Simulation summary

1. tetragonal Cu2ZnGeSe4(001)/orthorhombic AlInN2(100) [wurtzite (11-20)]: r2SCAN+rVV10 with HSE06 band edges valence band offset ΔEv (positive if lower in AlInN2) 0.453 eV, conduction band offset ΔEc (positive if lower in AlInN2) -1.27 eV
2. Pm-3m TiIr3(100) on I-43m Ca4Al6O13(100): r2SCAN+rVV10 minimum atom–atom distance between film and substrate 1.83 Å, dipole potential step across the interface 3.09 eV
3. In0.6875Ga0.3125As/In0.375Al0.625As0.25P0.75 heterojunction, (001) orientation, at the in-plane lattice constant of In0.5Al0.5As: HSE06+SOC conduction band offset ΔEc (positive if lower in In0.6875Ga0.3125As) 0.734 eV, valence band offset ΔEv (positive if lower in In0.375Al0.625As0.25P0.75) 0.514 eV, computed band gap of In0.6875Ga0.3125As 0.479 eV, computed band gap of In0.375Al0.625As0.25P0.75 1.73 eV
4. Fm-3m Co2MnAl(100) on Pm-3m KZnF3(100): r2SCAN+rVV10 minimum atom–atom distance between film and substrate 2.07 Å, dipole potential step across the interface -0.565 eV
5. monoclinic TaSb2(10-1) grown on tetragonal Ca4As2O(001): r2SCAN+rVV10 (remark: this method failed a lab check: work of separation) ideal work of separation (W_sep) 0.652 J/m^2
6. AlAs0.1875P0.8125/AlP on GaP(001): HSE06+SOC conduction band offset ΔEc (positive if lower in AlAs0.1875P0.8125) -0.00219 eV, valence band offset ΔEv (positive if lower in AlP) 0.177 eV, computed band gap of AlAs0.1875P0.8125 2.03 eV, computed band gap of AlP 2.20 eV
7. monoclinic Ti8ON3 in C2/m, monoclinic: DFT-r2SCAN computed band gap 0.0 eV
8. GaTe monolayer/Ru(10-10): r2SCAN+rVV10 with HSE06 band edges (remark: the sheet didn't stay whole; this method failed a lab check: a barrier's change between two contacts, against spectra) electron barrier height 1.01 eV, hole barrier height 1.11 eV
9. tetragonal Ba2SnO4(001)/tetragonal BaTiO3(100): r2SCAN+rVV10 with HSE06 band edges valence band offset ΔEv (positive if lower in BaTiO3) -0.379 eV, conduction band offset ΔEc (positive if lower in BaTiO3) 0.759 eV
10. orthorhombic YTa2N4 in Pnma, orthorhombic: DFT-r2SCAN rigidity modulus 142 GPa, Young's modulus of elasticity 356 GPa
11. hexagonal Hf(10-10)/trirutile Bi2MgO6(100): r2SCAN+rVV10 with HSE06 band edges (remark: this method failed a lab check: a barrier's change between two metals on one substrate) electron barrier height -1.35 eV, hole barrier height 2.42 eV
12. Mo0.5W0.5Se2/WSeTe heterobilayer: r2SCAN+rVV10 E_bind 17.8 meV Å⁻², interlayer distance 3.75 Å, interlayer dipole step 0.0934 eV
13. Fm-3m Ir(111) on Fm-3m Na2S(111): r2SCAN+rVV10 minimum atom–atom distance between film and substrate 3.09 Å, dipole potential step across the interface 2.22 eV
14. trigonal GeO2(10-10) grown on HfO2(011) (Pbca): r2SCAN+rVV10 ideal work of separation (W_sep) 2.66 J/m^2, minimum atom–atom distance between film and substrate 1.75 Å, dipole potential step across the interface 2.84 eV
15. Fm-3m Au(100) on P213 RhSi(100): r2SCAN+rVV10 ideal work of separation (W_sep) 2.40 J/m^2, minimum atom–atom distance between film and substrate 2.45 Å, junction contact potential 0.571 eV
16. tetragonal Nb4O5(100) grown on hexagonal Mg(0001), lattice match 3: r2SCAN+rVV10 ideal work of separation (W_sep) 2.25 J/m^2, minimum atom–atom distance between film and substrate 1.93 Å, junction contact potential 0.240 eV
17. BiTeBr/WSe2 heterobilayer: r2SCAN+rVV10 (remark: unreliable, as it has next to no gap) E_bind 12.7 meV Å⁻², interlayer distance 3.49 Å, interlayer dipole step 0.0580 eV
18. Pm-3m NbIr3(110) on Cc Cu2GeSe3(010): r2SCAN+rVV10 minimum atom–atom distance between film and substrate 2.40 Å, dipole potential step across the interface -0.216 eV
19. I4/mcm Ta2B(101) on P42/mnm ZnSb2O6(100): r2SCAN+rVV10 with HSE06 band edges (remark: this method failed a lab check: a barrier's change between two metals on one substrate) electron barrier height -0.592 eV, hole barrier height 3.40 eV
20. I41/amd Mo2N(001) on P-6m2 WC(10-10), fit 2: r2SCAN+rVV10 ideal work of separation (W_sep) 4.26 J/m^2, minimum atom–atom distance between film and substrate 2.02 Å, junction contact potential -1.87 eV
21. hexagonal MoS2(0001) grown on rhombohedral ZnPdF6(0001), lattice match 2: r2SCAN+rVV10 ideal work of separation (W_sep) 0.412 J/m^2, minimum atom–atom distance between film and substrate 2.90 Å, dipole potential step across the interface -2.56 eV
22. WSeTe/MoTeS heterobilayer: r2SCAN+rVV10 (remark: unreliable, as it has next to no gap) E_bind 18.5 meV Å⁻², interlayer distance 3.59 Å, interlayer dipole step -0.357 eV
23. tetragonal PbTiO3(100)/hexagonal MoS2(0001): r2SCAN+rVV10 with HSE06 band edges valence band offset ΔEv (positive if lower in MoS2) -0.248 eV, conduction band offset ΔEc (positive if lower in MoS2) 1.16 eV
24. tetragonal Ta2Se(001) grown on rhombohedral NaHoS2(0001): r2SCAN+rVV10 (remark: this method failed a lab check: work of separation) ideal work of separation (W_sep) 0.344 J/m^2